Compound  Case  Method  Remark  Result
aqueous cleavage of the Si-Ge bond of Si(OSiH3)(GeH3)2-GeH3 (a cluster model of SiGe under its native oxide) by water  model with 3 extra explicit waters, reacting directly in pure water without forming an adduct  PBE0-D3(BJ)/SMD//B3LYP-D4  this method missed its lab check; the change with temperature is unreliable; ωB97M-V's barriers for Ge and SiGe are far above those from measured etch rates  common logarithm of the transition-state theory (TST) rate per bond per second in pure water at 80 °C -0.9; common logarithm of the transition-state theory (TST) rate per bond per second in pure water at 160 °C 0.1
the aqueous cleavage of the Si-H bond of Si(OSiH3)(SiH3)(OH)-H (a cluster model of silicon with oxygen) by HF2⁻  3 further explicit waters, etchant at 1 mol/L, associative path  DLPNO-CCSD(T)/CBS//B3LYP-D4 plus ωB97M-V/SMD solvation  this method missed its lab check; the change with temperature is unreliable  decadic logarithm of the Eyring–Polanyi rate per bond in s⁻¹ at 80 °C with etchant at 1 mol dm⁻³ 3.9
the aqueous cleavage of the B-F bond of [B(OH)2F-F]⁻ by acid hydrolysis with H3O⁺  3 further explicit waters, etchant at 1 mol/L, dissociative path  DLPNO-CCSD(T)/CBS//B3LYP-D4 plus ωB97M-V/SMD solvation  this method missed its lab check; the change with temperature is unreliable  decadic logarithm of the Eyring–Polanyi rate per bond in s⁻¹ at 80 °C with etchant at 1 mol dm⁻³ 3.9; decadic logarithm of the Eyring–Polanyi rate per bond in s⁻¹ at 160 °C with etchant at 1 mol dm⁻³ 3.8
aqueous Ta–N bond cleavage by H2O in TaO(OH)₂-NHTaO(OH)₂ (oxidized Ta nitride surface cluster)  +3 explicit H2O, pure H2O, hydrolysis  ωB97M-V/C-PCM//B3LYP-D4  this method missed its lab check; the change with temperature is unreliable; the metal has fewer neighbors than in many solids, so may react far more easily than its film; the metal may hold too few waters; ωB97M-V's barriers on metals are below measured ones; forms with a further bridge, which can be much lower, were left out  common logarithm of the transition-state theory (TST) rate per bond per second in pure water at 80 °C 5.3; common logarithm of the transition-state theory (TST) rate per bond per second in pure water at 160 °C 6.8
HF-mediated Si–N bond breaking with H₃O⁺ participation in the Si(NH₂)(OH)₂-NHSiH₃ cluster model of SiN_x in aqueous media  associative mechanism, 3 additional explicit waters, preformed etchant complex at 1 mol/L  ωB97M-V/C-PCM//B3LYP-D4  this method missed its lab check; the change with temperature is unreliable; probably overstates the barrier, as another protonated group would leave first; rough, as its top isn't a saddle; ωB97M-V's Si-N barriers are far below those from measured etch rates  common logarithm of the transition-state theory (TST) rate per bond per second with 1 molar pre-associated etchant at 80 °C 9.9
aqueous cleavage of the Si-Si bond of SiH3-SiH3 (a cluster model of silicon) by HF with H3O⁺  with 3 extra waters treated explicitly, 1 mol L⁻¹ preassembled etchant, direct pathway involving no adduct  LC-ωPBE-D3(BJ)/SMD//B3LYP-D4  this method missed its lab check; the change with temperature is unreliable  common logarithm of the transition-state theory (TST) rate per bond per second with 1 molar pre-associated etchant at 80 °C -10.2
aqueous cleavage of the Si-H bond of Si-H on the dimer of a nine-atom cage cut from Si(100) and capped with H (a cluster model of silicon) by water  extra explicit H2O: 3, medium: pure water, mechanism: associative  PBE0-D3(BJ)/SMD//B3LYP-D4  this method missed its lab check; the change with temperature is unreliable  common logarithm of the transition-state theory (TST) rate per bond per second in pure water at 80 °C -6.9; common logarithm of the transition-state theory (TST) rate per bond per second in pure water at 160 °C -4.9
HF-induced splitting of Ga(OH)₂(H₂O)-NHGa(OH)₂(H₂O) (GaN model cluster) at its Ga–N bond with H₃O⁺ as co-reactant under aqueous conditions  pathway with the new ligand coordinating to the metal first, 3 additional explicit waters, preformed etchant complex at 1 mol/L  PBE0-D3(BJ)/SMD//B3LYP-D4  this method missed its lab check; the change with temperature is unreliable; the metal has fewer neighbors than in many solids, so may react far more easily than its film; the metal may hold too few waters; ωB97M-V's barriers on metals are below measured ones; forms with a further bridge, which can be much lower, were left out  common logarithm of the transition-state theory (TST) rate per bond per second with 1 molar pre-associated etchant at 80 °C 2.0
the aqueous cleavage of the Si-N bond of Si(CH2SiH3)(OH)2-NHSiH3 (a cluster model of SiCN) by HF2⁻  3 further explicit waters, etchant at 1 mol/L, associative path  r2SCAN-D4/SMD//B3LYP-D4  this method missed its lab check; the change with temperature is unreliable; ωB97M-V's Si-N barriers are far below those from measured etch rates  decadic logarithm of the Eyring–Polanyi rate per bond in s⁻¹ at 80 °C with etchant at 1 mol dm⁻³ 2.6
Si-O bond breaking by F⁻ (aqueous, SiO_xN_y cluster model Si(NH₂)(OH)₂-OSiH₃)  with 3 extra explicit water molecules and 1 M etchant, via an associative route  LC-ωPBE-D3(BJ)/SMD//B3LYP-D4  this method missed its lab check; the change with temperature is unreliable  decadic logarithm of the Eyring–Polanyi rate per bond in s⁻¹ at 80 °C with etchant at 1 mol dm⁻³ 0.6
In-N bond breaking by HCl(aq) in InN modeled as an In(OH)₂(H₂O)-NH₂ cluster  pathway with the new ligand coordinating to the metal first, 3 additional explicit waters, preformed etchant complex at 1 mol/L  PBE0-D3(BJ)/SMD//B3LYP-D4  this method missed its lab check; the change with temperature is unreliable; the metal has fewer neighbors than in many solids, so may react far more easily than its film; the metal may hold too few waters; ωB97M-V's barriers on metals are below measured ones  common logarithm of the transition-state theory (TST) rate per bond per second with 1 molar pre-associated etchant at 80 °C 6.3
the aqueous cleavage of the Si-O bond of Si(OH)2-O in the ring Si(OH)2O(SiH2O) (a cluster model of strained SiO2) by HF with H3O⁺  3 further explicit waters, etchant at 1 mol/L, its parts already together, associative path  DLPNO-CCSD(T)/CBS//B3LYP-D4 plus ωB97M-V/SMD solvation  this method missed its lab check; the change with temperature is unreliable  common logarithm of the transition-state theory (TST) rate per bond per second with 1 molar pre-associated etchant at 80 °C 5.0
aqueous cleavage of the Si-N bond of Si(NH2)3-NHSiH3 (a cluster model of silicon nitride) by water (helped by acetic acid)  with 3 extra explicit water molecules and 1 M etchant, via an associative route  PBE0-D3(BJ)/SMD//B3LYP-D4  this method missed its lab check; the change with temperature is unreliable; ωB97M-V's Si-N barriers are far below those from measured etch rates  decadic logarithm of the Eyring–Polanyi rate per bond in s⁻¹ at 80 °C with etchant at 1 mol dm⁻³ 8.1
Cl⁻ attack on a Hf(OH)₃-OHf(OH)₃ cluster representing HfO₂ with Hf–O bond rupture in aqueous medium  3 additional explicit H₂O, etchant at 1 mol L⁻¹, path starting with binding of the new group at the metal center  r2SCAN-D4/SMD//B3LYP-D4  this method missed its lab check; the change with temperature is unreliable; the metal has fewer neighbors than in many solids, so may react far more easily than its film; the metal may hold too few waters; ωB97M-V's barriers on metals are below measured ones; forms with a further bridge, which can be much lower, were left out  decadic logarithm of the Eyring–Polanyi rate per bond in s⁻¹ at 80 °C with etchant at 1 mol dm⁻³ 4.2
Y-O bond breaking by HCl(aq) in Y₂O₃ modeled as an Y(OH)F(H₂O)-OY(OH)₂(H₂O) cluster  pathway with the new ligand coordinating to the metal first, 3 additional explicit waters, preformed etchant complex at 1 mol/L  ωB97M-V/C-PCM//B3LYP-D4  this method missed its lab check; the change with temperature is unreliable; the metal has fewer neighbors than in many solids, so may react far more easily than its film; the metal may hold too few waters; ωB97M-V's barriers on metals are below measured ones; forms with a further bridge, which can be much lower, were left out  common logarithm of the transition-state theory (TST) rate per bond per second with 1 molar pre-associated etchant at 80 °C 1.7
HF-mediated Si–N bond breaking with H₃O⁺ participation in the Si(OH)₃-NHSi(OH)₃ cluster model of SiN_x in aqueous media  associative mechanism, 3 additional explicit waters, preformed etchant complex at 1 mol/L  ωB97M-V/C-PCM//B3LYP-D4  this method missed its lab check; the change with temperature is unreliable; ωB97M-V's Si-N barriers are far below those from measured etch rates  common logarithm of the transition-state theory (TST) rate per bond per second with 1 molar pre-associated etchant at 80 °C 9.4
H₃PO₄ attack on the germanium model cluster Ge(GeH₃)(OH)₂-GeH₃ with Ge–Ge bond rupture in aqueous solution  with 3 extra explicit water molecules and 1 M etchant, via an associative route  PBE0-D3(BJ)/SMD//B3LYP-D4  this method missed its lab check; the change with temperature is unreliable; ωB97M-V's barriers for Ge and SiGe are far above those from measured etch rates  decadic logarithm of the Eyring–Polanyi rate per bond in s⁻¹ at 80 °C with etchant at 1 mol dm⁻³ -8.9; decadic logarithm of the Eyring–Polanyi rate per bond in s⁻¹ at 160 °C with etchant at 1 mol dm⁻³ -7.1
Si-O hydrolysis step in acidic wet etching of SiO₂ (modeled by the Si(OH)₃-OSi(OH)₃ cluster) with aqueous H₃O⁺  with 2 extra explicit water molecules and 1 M etchant, via an associative route  ωB97M-V/C-PCM//B3LYP-D4  this method missed its lab check; the change with temperature is unreliable; probably too high, as the hydronium must stay beside the bond  decadic logarithm of the Eyring–Polanyi rate per bond in s⁻¹ at 80 °C with etchant at 1 mol dm⁻³ 0.5; decadic logarithm of the Eyring–Polanyi rate per bond in s⁻¹ at 160 °C with etchant at 1 mol dm⁻³ 1.1
breaking of the germanium-germanium bond in GeH₂F-GeH₃ (a molecular model of germanium) by the OH⁻ ion in water  with 3 extra explicit water molecules and 1 M etchant, via an associative route  r2SCAN-D4/SMD//B3LYP-D4  this method missed its lab check; the change with temperature is unreliable; ωB97M-V's barriers for Ge and SiGe are far above those from measured etch rates  decadic logarithm of the Eyring–Polanyi rate per bond in s⁻¹ at 80 °C with etchant at 1 mol dm⁻³ 1.5
aqueous cleavage of the Si-C bond of Si(OH)2-CH2 in the ring Si(OH)2CH2(SiH2CH2)2 (a cluster model of SiC or SiCO) by F⁻  with 3 extra explicit water molecules and 1 M etchant, via an associative route  PBE0-D3(BJ)/SMD//B3LYP-D4  this method missed its lab check; the change with temperature is unreliable  decadic logarithm of the Eyring–Polanyi rate per bond in s⁻¹ at 80 °C with etchant at 1 mol dm⁻³ -10.6
hydrolytic Si–N scission mediated by aqueous H₃PO₄ in a Si(NH₂)(OH)₂-NHSiH₃ cluster representing silicon nitride  with 3 extra explicit water molecules and 1 M etchant, via an associative route  r2SCAN-D4/SMD//B3LYP-D4  this method missed its lab check; the change with temperature is unreliable; probably overstates the barrier, as another protonated group would leave first; ωB97M-V's Si-N barriers are far below those from measured etch rates  decadic logarithm of the Eyring–Polanyi rate per bond in s⁻¹ at 80 °C with etchant at 1 mol dm⁻³ 6.4; decadic logarithm of the Eyring–Polanyi rate per bond in s⁻¹ at 160 °C with etchant at 1 mol dm⁻³ 7.7
the aqueous cleavage of the Si-N bond of Si(SiH3)(NH2)2-NHSiH3 (a cluster model of silicon-rich nitride) by F⁻  3 further explicit waters, etchant at 1 mol/L, associative path  PBE0-D3(BJ)/SMD//B3LYP-D4  this method missed its lab check; the change with temperature is unreliable; the vibrations don't confirm a saddle; ωB97M-V's Si-N barriers are far below those from measured etch rates  decadic logarithm of the Eyring–Polanyi rate per bond in s⁻¹ at 80 °C with etchant at 1 mol dm⁻³ -0.6
aqueous reaction of HF with Zr(OH)₃-NH₂ (a model cluster for the oxidised surface of zirconium nitride) that breaks the Zr–N bond  3 additional explicit H₂O, etchant at 1 mol L⁻¹, path starting with binding of the new group at the metal center  PBE0-D3(BJ)/SMD//B3LYP-D4  this method missed its lab check; the change with temperature is unreliable; the metal has fewer neighbors than in many solids, so may react far more easily than its film; the metal may hold too few waters; ωB97M-V's barriers on metals are below measured ones  decadic logarithm of the Eyring–Polanyi rate per bond in s⁻¹ at 80 °C with etchant at 1 mol dm⁻³ 6.2
the aqueous cleavage of the Si-Si bond of SiH2(SiH3)-SiH3 (a cluster model of silicon) by HCl  3 further explicit waters, etchant at 1 mol/L, its parts already together, direct path with no adduct  DLPNO-CCSD(T)/CBS//B3LYP-D4 plus ωB97M-V/SMD solvation  this method missed its lab check; the change with temperature is unreliable  common logarithm of the transition-state theory (TST) rate per bond per second with 1 molar pre-associated etchant at 80 °C -8.1